With r2SCAN+rVV10, we obtain for monoclinic (P21/c) HfO2 with Sr on 9.38% of the cation sites and compensating vacancies on 4.69% of the O sites (stress-free, one quasi-random Hf29Sr3O61 cell) (remark: not checked against measurements) a mean electronic dielectric constant of 4.40.
Calculations on (Al, W)-codoped t-Hf0.5Zr0.5O2 (P42/nmc) with dopants on 12.5% and 6.25% of cation sites, respectively (stress-free, one quasi-random Hf13Zr13Al4W2O64 cell) with HSE (remark: not checked against measurements; the tetragonal cell is distorted, and is tetragonal only on average) yield a mean electronic dielectric constant of 4.45.
With HSE, we obtain for tetragonal (P42/nmc) Hf0.5Zr0.5O2 with Y on 6.25% of the cation sites, Ti on 3.12% of the cation sites and compensating vacancies on 1.56% of the O sites (stress-free, one quasi-random Zr15Hf14Y2TiO63 cell) (remark: not checked against measurements) a mean electronic dielectric constant of 4.57.
Calculations on (In, Nb)-codoped t-Hf0.5Zr0.5O2 (P42/nmc) with dopants on 12.5% and 12.5% of cation sites, respectively (stress-free, one quasi-random Hf12Zr12In4Nb4O64 cell) with r2SCAN+rVV10 (remark: not checked against measurements; the cell is held, and may deform if free) yield a mean electronic dielectric constant of 5.01.
With GGA-PBEsol, we obtain for Si-doped monoclinic HfO2 (P21/c) with 12.5% of the cations substituted and the dopants clustered on neighboring sites (stress-free, Hf28Si4O64 cell) (remark: not checked against measurements; the monoclinic phase is strongly distorted) a mean electronic dielectric constant of 4.82.
Calculations on polar o-Hf0.5Zr0.5O2 with 12.5% of the cations replaced by Sb and 3.12% of the O sites left vacant as compensation (stress-free, one quasi-random Hf14Zr14Sb4O62 cell) with r2SCAN+rVV10 (remark: not checked against measurements) yield a mean electronic dielectric constant of 5.09.
With r2SCAN+rVV10, we obtain for tetragonal (P42/nmc) Hf0.5Zr0.5O2 with Ti on 12.5% of the cation sites (clamped to the polar phase's (001) plane at 0% biaxial strain, in its own lowest orientation, one quasi-random Hf14Zr14Ti4O64 cell) (remark: not checked against measurements; the tetragonal cell is distorted, and is tetragonal only on average) a mean electronic dielectric constant of 5.04.
With r2SCAN+rVV10, we obtain for Sc- and Ta-codoped o-Hf0.5Zr0.5O2 (Pca2₁), Sc at 6.25% and Ta at 6.25% of the cation sublattice (stress-free, one quasi-random Hf14Zr14Sc2Ta2O64 cell) (remark: not checked against measurements) a mean electronic dielectric constant of 4.94.
With r²SCAN, we obtain for tetragonal (P42/nmc) Hf0.5Zr0.5O2 with Al on 6.25% of the cation sites, Ce on 3.12% of the cation sites and compensating vacancies on 1.56% of the O sites (stress-free, one quasi-random Zr15Hf14Al2CeO63 cell) (remark: not checked against measurements; the tetragonal cell is distorted, and is tetragonal only on average; the cell is held, and may deform if free) a mean electronic dielectric constant of 4.83.
Calculations on tetragonal (P42/nmc) Hf0.5Zr0.5O2 with Lu on 6.25% of the cation sites and Ta on 6.25% of the cation sites (stress-free, one quasi-random Hf14Zr14Lu2Ta2O64 cell) with r2SCAN+rVV10 (remark: not checked against measurements) yield a mean electronic dielectric constant of 4.93.
Calculations on polar orthorhombic (Pca21) HfO2 with Er on 18.8% of the cation sites and compensating vacancies on 4.69% of the O sites (stress-free, one quasi-random Hf26Er6O61 cell) with GGA-PBEsol (remark: not checked against measurements; the polar phase is strongly distorted) yield a mean electronic dielectric constant of 4.94.
With r²SCAN, we obtain for tetragonal (P42/nmc) Hf0.5Zr0.5O2:Gd with Gd at a cation-site fraction of 6.25% and compensating V_O at an O-site fraction of 1.56% (clamped to the polar phase's (001) plane at -3% biaxial strain, in its own lowest orientation, one quasi-random Hf15Zr15Gd2O63 cell) (remark: not checked against measurements) a mean electronic dielectric constant of 4.85.
With r2SCAN+rVV10, we obtain for HfO2 in the tetragonal P42/nmc phase with 3.12% anion-site N substitution and compensating vacancies on 1.56% of the O sites (clamped to the polar phase's (111) plane at +2% biaxial strain, in its own lowest orientation, Hf32O61N2 cell) (remark: not checked against measurements; the tetragonal cell is distorted, and is tetragonal only on average) a mean electronic dielectric constant of 4.80.
With r2SCAN+rVV10, we obtain for (Y, Nb)-codoped t-HfO2 (P42/nmc) with dopants on 6.25% and 6.25% of cation sites, respectively (clamped to the polar phase's (001) plane at 0% biaxial strain, in its own lowest orientation, one quasi-random Hf28Y2Nb2O64 cell) (remark: not checked against measurements; the tetragonal cell is distorted, and is tetragonal only on average) a mean electronic dielectric constant of 4.77.
With DFT-LDA, we obtain for tetragonal (P42/nmc) HfO2 with Al on 12.5% of the cation sites and compensating vacancies on 3.12% of the O sites, with the dopants filling adjacent cation planes in turn, normal to the polar phase's a axis (stress-free, Hf28Al4O62 cell) (remark: not checked against measurements; the tetragonal cell is distorted, and is tetragonal only on average; the cell is held, and may deform if free) a mean electronic dielectric constant of 4.93.
With r²SCAN, we obtain for (Al, W)-codoped t-ZrO2 (P42/nmc) with dopants on 6.25% and 3.12% of cation sites, respectively (stress-free, one quasi-random Zr29Al2WO64 cell) (remark: not checked against measurements; the tetragonal cell is distorted, and is tetragonal only on average) a mean electronic dielectric constant of 4.95.
Calculations on (La, Ta)-codoped t-ZrO2 (P42/nmc) with dopants on 6.25% and 6.25% of cation sites, respectively (clamped to the polar phase's (001) plane at 0% biaxial strain, in its own lowest orientation, one quasi-random Zr28La2Ta2O64 cell) with r²SCAN (remark: not checked against measurements) yield a mean electronic dielectric constant of 5.03.
With r²SCAN, we obtain for a monoclinic (P21/c) ZrO2 supercell with 6.25 La atoms per 100 cation sites and 1.56 compensating vacancies per 100 O sites, with the dopants filling consecutive cation planes stacked along [001] of the polar phase (stress-free, Zr30La2O63 cell) (remark: not checked against measurements) a mean electronic dielectric constant of 4.81.
With r2SCAN+rVV10, we obtain for tetragonal (P42/nmc) HfO2 co-doped with Gd on 12.5% and Ge on 6.25% of the cation sites, with compensating vacancies on 3.12% of the O sites (stress-free, one quasi-random Hf26Gd4Ge2O62 cell) (remark: not checked against measurements; the tetragonal cell is distorted, and is tetragonal only on average) a mean electronic dielectric constant of 4.62.
With r2SCAN+rVV10, we obtain for tetragonal P42/nmc HfO2 with Ce substituting 3.12% of the cations (stress-free, one quasi-random Hf31CeO64 cell) (remark: not checked against measurements) a mean electronic dielectric constant of 4.84.
With r2SCAN+rVV10, we obtain for tetragonal (P42/nmc) HfO2 with Zn on 9.38% of the cation sites and compensating vacancies on 4.69% of the O sites (stress-free, one quasi-random Hf29Zn3O61 cell) (remark: not checked against measurements; the tetragonal cell is distorted, and is tetragonal only on average) a mean electronic dielectric constant of 4.64.
Calculations on V-doped m-ZrO2 (space group P21/c), 12.5% V and 3.12% charge-compensating vacancies on the cation sites (stress-free, one quasi-random Zr27V4O64 cell) with GGA-PBEsol (remark: not checked against measurements) yield a mean electronic dielectric constant of 5.55.
Calculations on Hf0.5Zr0.5O2, tetragonal, S.G. P42/nmc (clamped to the polar phase's (101) plane at 0% biaxial strain, in its own lowest orientation, one quasi-random Hf16Zr16O64 cell) with r2SCAN+rVV10 (remark: not checked against measurements) yield a mean electronic dielectric constant of 4.93.
Calculations on tetragonal (P42/nmc) ZrO2:Ca with Ca at a cation-site fraction of 3.12% and compensating V_O at an O-site fraction of 1.56% (clamped to the polar phase's (111) plane at +3% biaxial strain, in its own lowest orientation, one quasi-random Zr31CaO63 cell) with DFT-LDA (remark: not checked against measurements; the tetragonal cell is distorted, and is tetragonal only on average) yield a mean electronic dielectric constant of 5.40.
Calculations on P21/c HfO2 doped with 75% Zr on cation sites, the dopants filling adjacent cation planes in turn perpendicular to the b axis of the polar phase (stress-free, Zr24Hf8O64 cell) with r²SCAN (remark: not checked against measurements) yield a mean electronic dielectric constant of 4.78.
Calculations on monoclinic (P21/c) HfO2 with Ba on 3.12% of the cation sites and Nb on 6.25% of the cation sites (stress-free, one quasi-random Hf29Nb2BaO64 cell) with DFT-LDA (remark: not checked against measurements) yield a mean electronic dielectric constant of 5.14.
With HSE, we obtain for monoclinic ZrO2, space group P21/c, doped with samarium (6.25% of cation sites) and containing 1.56% compensating oxygen vacancies (stress-free, one quasi-random Zr30Sm2O63 cell) (remark: not checked against measurements) a mean electronic dielectric constant of 4.44.
Calculations on La,Gd-codoped polar orthorhombic (Pca2_1) Hf0.5Zr0.5O2 with La on 3.12% and Gd on 3.12% of the cation sites and compensating vacancies on 1.56% of the O sites (stress-free, one quasi-random Hf15Zr15LaGdO63 cell) with HSE (remark: not checked against measurements) yield a mean electronic dielectric constant of 4.51.
Calculations on tetragonal (P42/nmc) Hf0.5Zr0.5O2 co-doped with La on 6.25% and Ce on 3.12% of the cation sites, with compensating vacancies on 1.56% of the O sites (stress-free, one quasi-random Zr15Hf14La2CeO63 cell) with r²SCAN (remark: not checked against measurements) yield a mean electronic dielectric constant of 4.96.
Calculations on Lu- and Nb-codoped o-ZrO2 (Pca2₁), Lu at 12.5% and Nb at 12.5% of the cation sublattice (stress-free, one quasi-random Zr24Lu4Nb4O64 cell) with DFT-LDA (remark: not checked against measurements) yield a mean electronic dielectric constant of 5.62.
With DFT-LDA, we obtain for monoclinic (P21/c) ZrO2 with Zn on 6.25% of the cation sites and compensating vacancies on 3.12% of the O sites (stress-free, one quasi-random Zr30Zn2O62 cell) (remark: not checked against measurements) a mean electronic dielectric constant of 5.19.
With HSE, we obtain for (La, V)-codoped t-ZrO2 (P42/nmc) with dopants on 6.25% and 6.25% of cation sites, respectively (stress-free, one quasi-random Zr28La2V2O64 cell) (remark: not checked against measurements; the tetragonal cell is distorted, and is tetragonal only on average) a mean electronic dielectric constant of 4.73.